Simulation summary

We ran PBE on a two-dimensional crystal of TiSeTe and found that its a-axis length is 3.620 Å, its cell parameter along the b axis is 6.258 Å, its avg. NN distance rNN is 2.660 Å and its out-of-plane distance between the outermost atoms is 3.599 Å.

We ran PET-OMat-S (machine-learned potential) on rhombohedral chromium titanium nitride (CrTiN2) (space group R-3m) and found that its ΔEf is -1.11 eV per atom.